{"formula": "K4Ta3NbO12", "sg": "Im-3m, #229", "case": "neutral V_O center (next to 1 Nb and 1 Ta), 40-atom cell", "xc": "HSE06", "remark": "doubtful: the moment doesn't fit the electron count, so bands are partly filled on this k-mesh", "calculated largest energy gap near the Fermi level [eV]": 2.721, "calculated energy gap between occupied and unoccupied states [eV]": 0.000, "total spin moment per cell [μ_B]": 1, "maximum spin magnetic moment on a single atom [μ_B]": 0.229}
{"formula": "HfPdNiAl", "sg": "P-3m1, #164", "case": "neutral Al_i center, 32-atom cell, from the pure elements", "xc": "PBEsol", "remark": "doubtful: a label or description may not fit the structure that was computed", "defect formation energy [eV]": 0.16}
{"formula": "chromium gallium carbide MAX phase", "case": "Pb_Ga center, 1 in 8", "xc": "LDA", "remark": "doubtful: it includes the strain energy of another functional's geometry", "substitutional energy [eV]": 3.33}
{"formula": "Nb4V2Mo3", "sg": "P-3m1, #164", "xc": "r2SCAN", "a-axis lattice constant [Å]": 4.526, "cell length c [Å]": 8.168, "theoretical density [g cm⁻³]": 8.726, "mean nearest-neighbour (NN) spacing [Å]": 2.677, "shortest interatomic contact [Å]": 2.625}
{"formula": "FeGa3 (iron trigallide)", "sg": "P4_2/mnm, #136", "case": "Re_Ga center (3-fold site), 1 in 24", "xc": "PBEsol", "remark": "doubtful: the moment doesn't fit the electron count, so bands are partly filled on this k-mesh", "total spin moment per cell [μ_B]": 1.8, "maximum spin magnetic moment on a single atom [μ_B]": 0.380}
{"formula": "Y3Zn2Ga4", "sg": "C2/m, #12", "case": "Hf_Y center (site 2 of 2), 1 in 9", "xc": "LDA", "mean density of states in a window of roughly ±0.4 eV centred on EF [states/eV per atom]": 0.477}
{"formula": "AgAlO2", "sg": "Pna21", "case": "In substituting for Ag, 1 in 8", "xc": "r2SCAN+rVV10", "calculated largest energy gap near the Fermi level [eV]": 1.158, "calculated energy gap between occupied and unoccupied states [eV]": 1.158, "observed": "undoped AgAlO2 (orthorhombic β, Pna21): band gap 2.95 eV"}
{"formula": "InAlAsSb", "sg": "Cm", "case": "neutral As-on-In antisite (next to 4 Sb), 32-atom cell, from the pure elements", "xc": "HSE06", "remark": "doubtful: it includes the strain energy of another functional's geometry", "defect formation energy [eV]": 1.50}
{"formula": "Cs2TlTiBr6", "sg": "I4/mmm, #139", "case": "Se_Br center, 1 in 18", "xc": "PBEsol", "a-axis lattice constant [Å]": 7.971, "cell length c [Å]": 11.25, "mean separation between the doped site and its nearest neighbour (NN) [Å]": 2.291, "lattice volume change on a per-atom basis [%]": -0.620}
{"formula": "NbS (niobium monosulfide)", "sg": "P3m1, #156", "case": "Ce_Nb center, 1 in 18", "xc": "PBEsol", "a-axis lattice constant [Å]": 3.289, "cell length c [Å]": 3.316, "average nearest-neighbor distance at the 6-coordinate dopant site [Å]": 2.620, "lattice volume change on a per-atom basis [%]": 2.409}
{"formula": "Co2PtNi3", "sg": "C2/m, #12", "case": "neutral V_Pt center, 36-atom cell", "xc": "optPBE-vdW", "mean density of states in a window of roughly ±0.4 eV centred on EF [states/eV per atom]": 1.273, "spin polarization near EF [%]": -62.68, "total spin moment per cell [μ_B]": 33.45, "maximum spin magnetic moment on a single atom [μ_B]": 1.767}
{"formula": "reidite (zirconium silicate)", "sg": "I4_1/a, #88", "case": "Sb_Si center, 1 in 8", "xc": "r2SCAN+rVV10", "total spin moment per cell [μ_B]": 1, "maximum spin magnetic moment on a single atom [μ_B]": 0.179}
{"formula": "NbRhCoGa", "sg": "F-43m", "case": "(110) surface, 4.3 Å film", "xc": "BEEF-vdW", "work function Φ [eV]": 4.50}
{"formula": "MnAu3", "case": "(0001)-oriented slab, about 9 Å thick, with Pd for the outermost Au", "xc": "PBEsol", "remark": "doubtful", "mean density of states in a window of roughly ±0.2 eV centred on EF [states/eV per atom]": 0.404, "spin polarization near EF [%]": -13.44}
{"formula": "Y5Ir3", "sg": "Cc", "xc": "r2SCAN", "mean density of states in a window of roughly ±0.4 eV centred on EF [states/eV per atom]": 0.665}
{"formula": "KNa2P", "case": "(110)-oriented slab, about 8 Å thick (on the ordered crystal's own axes), with Li for the outermost Na", "xc": "PBEsol", "calculated energy band gap [eV]": 0.29}